{"compound": "gallium grain-boundary diffusion along the CSL Σ5 (210)[001] symmetric tilt boundary in face-centred cubic copper", "method": "RPBE", "remark": "the same calculation in r2SCAN missed its lab check", "Ga–V pair migration energy along [001] (Cu sites) [eV]": 0.44, "Ga–V pair migration energy along [1-20] (Cu sites) [eV]": 0.46, "activation energy for migration of the Ga interstitial or interstitialcy along [001] [eV]": 0.56}